Simulation summary

At the r²SCAN+rVV10 level, Pnnm PtO2(110) on P-1 In4Sn3O12(01-1) shows a work of separation of 1.94 J/m², a shortest distance across of 1.98 Å and an interface dipole of 1.06 eV.

At the r²SCAN+rVV10 level, CoSi(100) (P213) grown on NbRh3(100) (Pm-3m) shows a work of separation of 4.33 J/m², a shortest distance across of 2.29 Å and a contact potential of -0.33 eV.